First-principles data

formula  space group  case  method  result
Li2GaPTe  P4/mmm  (1 1 0) slab, 5.1-Å-thick slab  GGA-PBE  density of states within about 0.2 eV of the Fermi level 0.529 states/eV per atom
NbMn  -  (010) thin film, ~11 Å thick ({110} of the parent cubic lattice), outermost Mn replaced by V  GGA-PBE  density of states within about 0.2 eV of the Fermi level 1.113 states/eV per atom; spin polarisation near the Fermi level 19.23 %; largest spin moment on one atom 1.810 μB
YCI  C2/m  two-dimensional crystal, 2-layer stack  GGA-PBE  density of states within about 0.2 eV of the Fermi level 0.284 states/eV per atom
ThCr2Si2-type SrCo2P2  I4/mmm  (101) surface, 10.6 Å film  GGA-PBEsol  density of states within about 0.2 eV of the Fermi level 0.643 states/eV per atom; largest spin moment on one atom 0.000 μB